Simulation summary

Si2N2O (space group Cmc21), Ga substituting for Si, 1 in 12
functional: PBE
remark: doubtful: the moment doesn't fit the electron count, so bands are partly filled on this k-mesh
calculated width of the largest electronic gap close to EF: 4.594 eV
calculated electronic gap between occupied and empty levels: 0.000 eV